Calculated properties

With r²SCAN with a full core hole, we obtain for an O atom (neighbours Ga at 1.81 Å (which has 4 O), Ga at 1.92 Å (5 O), In at 2.15 Å (6 O)) in amorphous multicomponent oxide with In, Ga and Zn cations in a mole ratio of 1:4:1 (quenched, defect-free, sample ID 6, 1 eV broadening applied, energy calibrant: measured ZnO peak) (remark: such values missed their lab check; a learned potential made the glass) an onset of the O K-edge absorption (where the cross-section reaches 0.25 Mb) of 532.23 eV, a centroid of the O K-edge absorption (over 528 to 548 eV) of 538.76 eV, a peak energy of the O K-edge absorption (1st of 3 peaks) of 534.4 eV, a peak energy of the O K-edge absorption (2nd of 3 peaks) of 540.0 eV and a peak energy of the O K-edge absorption (3rd of 3 peaks) of 543.0 eV.

Calculations on an O atom (neighbours Ga at 1.91 Å (which has 5 O), Zn at 2.01 Å (4 O), Zn at 2.03 Å (4 O), Zn at 2.19 Å (5 O)) in InGaZnO4 in a low-density amorphous state at 5.53 g/cm³ (quenched, defect-free, sample ID 5, 1 eV broadening applied, energy calibrant: measured ZnO peak) with r²SCAN with a full core hole (remark: such values missed their lab check; a learned potential made the glass) yield an onset of the O K-edge absorption (where the cross-section reaches 0.25 Mb) of 532.16 eV, a centroid of the O K-edge absorption (over 528 to 548 eV) of 538.45 eV, a peak energy of the O K-edge absorption (1st of 4 peaks) of 534.5 eV, a peak energy of the O K-edge absorption (2nd of 4 peaks) of 537.0 eV, a peak energy of the O K-edge absorption (3rd of 4 peaks) of 540.5 eV and a peak energy of the O K-edge absorption (4th of 4 peaks) of 544.8 eV.

With r²SCAN with half a core hole, we obtain for an O atom (neighbours Ga at 1.92 Å (which has 4 O), Ga at 1.95 Å (4 O), Ga at 1.98 Å (4 O), Zn at 2.22 Å (4 O)) in amorphous gallium-zinc oxide (1:1 Ga:Zn) (quenched, defect-free, sample ID 5, 1 eV broadening applied, energy calibrant: measured ZnO peak) (remark: such values missed their lab check; a learned potential made the glass) an onset of the O K-edge absorption (where the cross-section reaches 0.25 Mb) of 533.44 eV, a centroid of the O K-edge absorption (over 528 to 548 eV) of 538.84 eV, a peak energy of the O K-edge absorption (1st of 2 peaks) of 535.8 eV and a peak energy of the O K-edge absorption (2nd of 2 peaks) of 537.7 eV.

Calculations on an O atom (neighbours Ga at 1.85 Å (which has 4 O), In at 2.08 Å (5 O), In at 2.31 Å (5 O); 2.19 Å from the defect) at an O vacancy (charge +2; the missing O was bonded to 2 In and 2 Ga; nearest metals In at 2.1 Å, Ga at 2.2 Å, In at 2.2 Å, Ga at 2.5 Å and Ga at 3.7 Å) in amorphous indium-gallium oxide (2:1 In:Ga) (spectral broadening 1 eV, measured ZnO peak used as the energy calibration standard) with r²SCAN with half a core hole (remark: such values missed their lab check; a learned potential made the glass) yield an onset of the O K-edge absorption (where the cross-section reaches 0.25 Mb) of 530.87 eV, a centroid of the O K-edge absorption (over 528 to 548 eV) of 538.37 eV, a peak energy of the O K-edge absorption (1st of 3 peaks) of 534.4 eV, a peak energy of the O K-edge absorption (2nd of 3 peaks) of 537.9 eV and a peak energy of the O K-edge absorption (3rd of 3 peaks) of 543.6 eV.

With r²SCAN with a full core hole, we obtain for a random O atom in amorphous multicomponent oxide with In, Ga and Zn cations in a mole ratio of 2:3:1 (undefected) (remark: such values missed their lab check; a learned potential made the glass) an onset of the O K-edge absorption (where the cross-section reaches 0.25 Mb, with 1 eV broadening, calibrated to ZnO's measured peak, mean over the 4 sites where it's bonded to 3 Ga) of 533.11 eV, an onset of the O K-edge absorption (where the cross-section reaches 0.25 Mb, with 1 eV broadening, calibrated to ZnO's measured peak, mean over the 9 sites where it's bonded to 2 In and 1 Ga) of 531.90 eV, an onset of the O K-edge absorption (where the cross-section reaches 0.25 Mb, with 1 eV broadening, calibrated to ZnO's measured peak, mean over the 3 sites where it's bonded to 2 In and 2 Ga) of 532.35 eV, an onset of the O K-edge absorption (where the cross-section reaches 0.25 Mb, with 1 eV broadening, calibrated to ZnO's measured peak, mean over the 6 sites where it's bonded to 2 In, 1 Ga and 1 Zn) of 531.99 eV, an onset of the O K-edge absorption (where the cross-section reaches 0.25 Mb, with 1 eV broadening, calibrated to ZnO's measured peak, mean over the 13 sites where it's bonded to 1 In and 2 Ga) of 532.33 eV and an onset of the O K-edge absorption (where the cross-section reaches 0.25 Mb, with 1 eV broadening, calibrated to ZnO's measured peak, mean over the 4 sites where it's bonded to 1 In, 2 Ga and 1 Zn) of 532.61 eV.

Calculations on an O atom (neighbours In at 2.14 Å (which has 6 O), In at 2.21 Å (5 O), In at 2.27 Å (5 O), In at 2.36 Å (5 O); 1.92 Å from the defect) at an O vacancy (charge +2; the missing O was bonded to 2 In and 1 Zn; nearest metals In at 1.9 Å, Zn at 2.0 Å, In at 2.2 Å, In at 3.0 Å and In at 3.2 Å) in amorphous In-Zn oxide (In:Zn = 5:1) (1 eV broadening, energy scale calibrated to ZnO's measured peak) with r²SCAN with half a core hole (remark: such values missed their lab check; a learned potential made the glass; the structure isn't a minimum in HSE06) yield an onset of the O K-edge absorption (where the cross-section reaches 0.25 Mb) of 531.30 eV, a centroid of the O K-edge absorption (over 528 to 548 eV) of 537.89 eV, a peak energy of the O K-edge absorption (1st of 2 peaks) of 533.2 eV and a peak energy of the O K-edge absorption (2nd of 2 peaks) of 538.9 eV.

With LAK with a full core hole on r²SCAN geometries, we obtain for an O atom (neighbours Ga at 1.91 Å (which has 5 O), In at 2.07 Å (5 O), In at 2.25 Å (6 O)) in amorphous multicomponent oxide with In, Ga and Zn cations in a mole ratio of 10:1:1 (quenched, defect-free, sample ID 6, 1 eV broadening applied, energy calibrant: measured ZnO peak) (remark: such values missed their lab check; a learned potential made the glass) an onset of the O K-edge absorption (where the cross-section reaches 0.25 Mb) of 531.46 eV, a centroid of the O K-edge absorption (over 528 to 548 eV) of 538.41 eV, a peak energy of the O K-edge absorption (1st of 2 peaks) of 533.2 eV and a peak energy of the O K-edge absorption (2nd of 2 peaks) of 537.3 eV.